Calculated properties

monoclinic ZrVC₂ (zirconium vanadium carbide) in C2/m, +1.6% strain along [100], no Poisson relaxation by DFT (r2SCAN) => N(E) within ~0.2 eV of EF 0.444 states/eV per atom, total energy per atom referenced to zero strain 4.036 meV/atom, σ (uniaxial, tension positive) 7.306 GPa
tetragonal BiReSbSr in I4/mmm by DFT (r2SCAN) => N(E) within ~0.2 eV of EF 0.584 states/eV per atom
rhombohedral SnZnTe₂ (tin zinc telluride) in R3̄m by DFT (PBEsol) => N(E) within ~0.2 eV of EF 0.324 states/eV per atom, mean Fermi velocity ⟨vF⟩ 7.821 10⁵ m/s
orthorhombic Au₂PbP₂ (gold lead phosphide) in Cmcm, under biaxial strain of +1.5% in the (010) plane by DFT (r2SCAN) => N(E) within ~0.2 eV of EF 0.344 states/eV per atom
tetragonal K₂TiMoO₆ (potassium titanium molybdenum oxide) in P4/mmm, under an applied pressure of 15 GPa by DFT (PBE) => N(E) within ~0.2 eV of EF 0.090 states/eV per atom
tetragonal Ru-Ni-Co compound RuNiCo₃ in I4mm, at the lattice parameters of RuNiAl₃ by DFT (PBE) => N(E) within ~0.2 eV of EF 1.247 states/eV per atom, spin polarization near EF -51.95 %, highest spin moment of any atom 1.992 Bohr magnetons, Drude plasma energy ħω_p averaged over directions 4.194 eV, ab-plane unscreened plasma frequency 4.150 eV, intraband plasma frequency ωp (E ∥ c) 4.280 eV
GaH2F in P4/mmm by WC => N(E) within ~0.2 eV of EF 0.059 states/eV per atom
orthorhombic sulphur in Pbam, uniaxial strain ∥ [001]: -1% by r²SCAN+rVV10 => N(E) within ~0.2 eV of EF 0.449 states/eV per atom, mean Fermi velocity ⟨vF⟩ 7.959 10⁵ m/s
monoclinic tungsten diphosphide, uniaxial strain ∥ [010]: -1.6% by DFT (PBE) => N(E) within ~0.2 eV of EF 0.262 states/eV per atom
rock-salt ScAs in Fm-3m by DFT-LDA => N(E) within ~0.2 eV of EF 0.139 states/eV per atom, Voigt–Reuss–Hill shear modulus 61.20 GPa, E_Hill 152.5 GPa, single-crystal elastic constant C11 233.5 GPa, single-crystal elastic constant C12 33.38 GPa, single-crystal elastic constant C44 43.55 GPa
bct elemental tin in I4/mmm by AM05 => N(E) within ~0.2 eV of EF 0.538 states/eV per atom, mean Fermi velocity ⟨vF⟩ 15.10 10⁵ m/s
tetragonal Ir-Mn compound IrMn in P4/mmm, uniaxial strain ∥ [110]: -3% by DFT (PBEsol) => N(E) within ~0.2 eV of EF 0.962 states/eV per atom, mean Fermi velocity ⟨vF⟩ 4.941 10⁵ m/s, spin polarization near EF 11.65 %
CuGaO2 in P4mm by optB86b-vdW+U => N(E) within ~0.2 eV of EF 0.292 states/eV per atom, mean Fermi velocity ⟨vF⟩ 5.808 10⁵ m/s
1T-TiSe2 in P-3m1, +1.5% biaxial strain in the (0001) plane by PBE+D2 => N(E) within ~0.2 eV of EF 0.301 states/eV per atom, mean Fermi velocity ⟨vF⟩ 3.848 10⁵ m/s
trigonal Se₂TaTe₂W in P3m1, under an applied pressure of 8 GPa by DFT-LDA => N(E) within ~0.2 eV of EF 0.609 states/eV per atom
monoclinic Ge₃Ni₃PdSi in Pm by DFT (r2SCAN) => N(E) within ~0.2 eV of EF 0.262 states/eV per atom
monoclinic TiSnSe₄ (titanium tin selenide) in P2/m, under biaxial strain of -3% in the (100) plane by DFT-LDA => N(E) within ~0.2 eV of EF 0.261 states/eV per atom, total energy per atom referenced to zero strain 13.01 meV/atom, mean in-plane stress σ∥ (positive = tensile) -3.292 GPa
cubic nickel disilicide in Fm3̄m, uniaxial strain ∥ [110]: -0.75% by DFT (PBE) => N(E) within ~0.2 eV of EF 0.303 states/eV per atom, mean Fermi velocity ⟨vF⟩ 6.840 10⁵ m/s, total energy per atom referenced to zero strain 0.274 meV/atom, σ (uniaxial, tension positive) -0.933 GPa
tetragonal ordered W₀.₂Mo₀.₈ in I4/mmm by DFT (PBE) => N(E) within ~0.2 eV of EF 0.941 states/eV per atom
rock-salt tin monophosphide by DFT (r2SCAN) => N(E) within ~0.2 eV of EF 0.321 states/eV per atom, mean Fermi velocity ⟨vF⟩ 13.79 10⁵ m/s
vanadium(IV) sulfide, two-dimensional crystal, at the lattice parameters of VSe₂ by vdW-DF (remark: doubtful) => N(E) within ~0.2 eV of EF 0.620 states/eV per atom
tetragonal La-Al-Pb compound La₆AlPb in P4/mmm by revPBE => N(E) within ~0.2 eV of EF 1.380 states/eV per atom
cubic Cd-Al compound CdAl in Fd3̄m by DFT (PBEsol) (remark: doubtful) => N(E) within ~0.2 eV of EF 0.359 states/eV per atom
L10 PdPt in P4/mmm by DFT (PBEsol) => N(E) within ~0.2 eV of EF 1.787 states/eV per atom, mean Fermi velocity ⟨vF⟩ 3.437 10⁵ m/s